At the PBEsol on HSE06 geometries level, interstitial C (charge +2; 7.3 Å into the 4H-SiC from the interface; nearest its centre are C at 0.0 Å, C at 1.3 Å and Si at 1.9 Å) in a stack of SiO2 on 4H-SiC(11-20) (remark: atoms' shifts narrowly missed their lab check; one small model of the interface) shows an initial-state C 1s binding-energy shift caused by the defect (one atom 1.3 Å from the defect's centre) of 2.61 eV, an initial-state Si 2p binding-energy shift caused by the defect (mean over 2 atoms 1.9 Å from the defect's centre) of 1.19 eV, an initial-state Si 2p binding-energy shift caused by the defect (one atom 2.6 Å from the defect's centre) of 1.24 eV, an initial-state Si 2p binding-energy shift caused by the defect (one atom 2.7 Å from the defect's centre) of 1.18 eV, an initial-state C 1s binding-energy shift caused by the defect (mean over 2 atoms 2.7 Å from the defect's centre) of 0.88 eV and an initial-state C 1s binding-energy shift caused by the defect (mean over 2 atoms 2.8 Å from the defect's centre) of 0.94 eV.